Simulation summary

* Al<sub>2</sub>Ga<sub>2</sub>N<sub>3</sub>P [No. 8]: r2SCAN meta-GGA E<sub>form</sub> -0.78 eV atom⁻¹
* Ca2Sc2O5 [C2/m]: MACE-MPA-0 (machine-learned potential) (remark: without LO-TO splitting) highest-frequency Γ mode without LO–TO splitting 553 cm⁻¹